{"compound": "As5In6P", "space_group": "C222", "method": "GFN1-xTB (tight binding)", "volume per atom [Å3/atom]": 27.8}